We ran DFT-PBE on Tc₂N₃F₃ (C2) (remark: doubtful: it includes the strain energy of another functional's geometry) and found that its formation energy from the elements is -0.8 eV per atom.
We ran DFT-PBE on LiBiZr₂O₆ (P4/mmm) and found that its formation energy from the elements is -2.4 eV per atom.